Computed values

Compound; Space group; Functional; D(EF) [per eV per atom]
VRuRh6; P4/mmm, #123; DFT-r2SCAN; 0.90
Ir2ZnB2; I4/mmm; DFT-r2SCAN; 0.13
Ca5Zn2Ga; I4/mcm, #140; DFT-r2SCAN; 0.59
LaCo2B6; Immm, #71; DFT-r2SCAN; 0.30
Y7Ge3N2; Cmmm, #65; DFT-r2SCAN; 0.47
Sr10CuFe4O20; I4/m, #87; r²SCAN+U; 0.065
TlV3S5; C2/m, #12; DFT-r2SCAN; 0.16
ScSi2; I41/amd; DFT-r2SCAN; 0.40